CuMg8Ni15O24 in Cm, (010) slab; r2SCAN+U; surface energy 1.06 J/m²
Nb2O6Ta in P21/c, (001) slab; r2SCAN; surface energy 1.49 J/m²
3C-CSi in F-43m, (110) slab; r2SCAN; surface energy 3.20 J/m² [expt.: CSi (hexagonal, P63mc): mean surface energy 3 J/m²]
Cu2LaSi in P63/mmc, (10-13) slab; r2SCAN; surface energy 1.20 J/m²
Sc4RuBr6 in Pbam, (120) surface; r2SCAN+rVV10 (remark: may be polar); surface energy 0.22 J/m²
AgAl4Na3O8 in P-4, (112) slab; r2SCAN; surface energy 1.62 J/m²
Be2Ni4Si2Ta3 in Immm, (001) slab, ISPIN = 1; r2SCAN; surface energy 2.41 J/m²
Ca12IrPb4 in Im-3m, (321) slab; r2SCAN; surface energy 0.68 J/m²
CoN4V3 in P63/mmc, (20-23) slab; r2SCAN; surface energy 2.72 J/m²
half-Heusler AuSnY, (100) slab; r2SCAN (remark: may be polar); surface energy 1.36 J/m²
Fe4GaMn in P-1, (10-1) slab; r2SCAN; surface energy 1.92 J/m²
NiPtSi2 in Pmc21, (102) slab, ISPIN = 1; r2SCAN; surface energy 1.61 J/m²